crystal	functional	result
amorphous Ti0.50(Si,Ge)0.50 contact to Si0.5Ge0.5 (sample 13) with one Ge atom in the film (site 1, coordinated to 5 Ti and 1 Ge) replaced by S	PET-MAD (a learned potential, unrelaxed)	segregation energy relative to the bulk -2.24 eV
Sn_Si at the a-Pt0.50Si0.50/Si contact (plane 2, site 1, 4 Si neighbours, sample 2)	HSE06 + SOC	segregation energy relative to the bulk -0.0417 eV; electron barrier height shift -0.114 eV
Mo Σ9(221) grain boundary	PET-MAD (a learned potential, grain ang: 18, relaxed ang: 12)	γ_GB 2.00 J m⁻²; excess free volume 0.200 Å
tin incorporated in the film on the silicon site surrounded by 6 titanium and 3 silicon atoms (site 10) in sample 14 of silicon contacted with amorphous Ti0.50Si0.50	PET-MAD (a learned potential, unrelaxed)	segregation energy relative to the bulk 1.12 eV
atomic oxygen on a +6% strained Pt(111) surface	r2SCAN (VASP, four layers)	energy of adsorption of oxygen at 1/4 ML surface coverage -1.69 eV; ΔΦ at 1/4 ML 0.14 eV; wavenumber of the perpendicular mode of adsorbed O at 1/4 ML 367 cm⁻¹
N hopping along Sn(for Si⁰)-Si¹⁺-S(for O) at a Si(111)/SiO2 interface, model A (entry 19: Si-Si 2.30 Å, Si-O-Si 135°)	PET-MAD (a learned potential)	defect formation energy relative to the atom in c-Si 0.508 eV; E_mig 0.618 eV
-5%-strained Ir/Os/Re(0001) surface (one Ir layer) with adsorbed oxygen	PET-MAD (a learned potential)	energy of adsorption of oxygen at 1/4 ML surface coverage -2.25 eV; energy of adsorption of additional oxygen from 1/4 up to 1/2 monolayer coverage -1.87 eV; E_ads(O) from 1/2 to 1 ML -0.106 eV; wavenumber of the perpendicular mode of adsorbed O at 1/4 ML 536 cm⁻¹
2-fold supercell of the iridium Σ3(111) grain boundary containing interstitial carbon at position 1	PET-MAD (a learned potential)	per-defect segregation energy -0.0723 eV; γ_GB 0.00575 J m⁻²; excess free volume 0.526 Å
P_Si at the a-Co0.50Si0.50/Si contact (plane 3, site 1, 4 Si neighbours, sample 3)	a tunnelling model on r2SCAN (VASP, relaxed)	base-10 logarithm of the contact resistivity in Ω·cm² -9.46
oxygen adsorbed on a single atomic layer of rhodium on iridium (111) subjected to +2% strain	r2SCAN (our DFT code, four layers)	energy of adsorption of oxygen at 1/4 ML surface coverage -2.23 eV; energy of adsorption of additional oxygen from 1/4 up to 1/2 monolayer coverage -1.85 eV; E_ads(O) from 1/2 to 1 ML -1.35 eV
O2 on bare Au_ML/Mg(0001)	PET-MAD (a learned potential)	O2 dissociation energy barrier ΔE‡ 0.00 eV; energy of dissociative adsorption of O2 -10.3 eV
S hopping along Sn(for Si¹⁺)-Se(for O)-Ge(for Si⁴⁺) at a Si(111)/SiO2 interface, model C (across 20: Si-O-Si 135°)	PET-MAD (a learned potential)	ΔE of the hop 0.0634 eV; E_mig 1.03 eV
Se_Si in the film at the a-Ti0.50Si0.50/Si interface (wide sample 5, site 14, coordination: 5 Ti, 3 Si)	r2SCAN meta-GGA	change in volume relative to the undoped structure 4.81 Å³; residual ΔE after dopant removal 0.00048 eV; unrecovered volume change after removing the dopant (magnitude) 0.25 Å³
the insertion of SiF2 into H3Si-F	r2SCAN (PySCF)	complex binding energy 14.32 kJ/mol; ΔE‡ for insertion 34.19 kJ/mol; E(products) − E(reactants) -176.49 kJ/mol
GaH insertion step at the H3CH2Si–SH bond	CCSD(T) (Psi4, basis: jun-cc-pV(T+d)Z)	complex binding energy 22.56 kJ/mol; ΔE‡ for insertion 64.78 kJ/mol; E(products) − E(reactants) -109.71 kJ/mol
Σ = 3 (111) boundary in tungsten with Si_W at the site of large free volume	PET-MAD (a learned potential)	per-defect segregation energy -1.63 eV; excess free volume 0.914 Å